PET-OMat-S (machine-learned potential) gives Re3MoO12 (#123) a lowest optical phonon at the zone centre (negative if imaginary) of -63.73 cm⁻¹.